Computed values

| Formula | Method | Computed lowest direct bandgap [eV] |
|---|---|---|
| cubic perovskite CsCdF₃ | GW (G0W0@PBE) | 6.998 |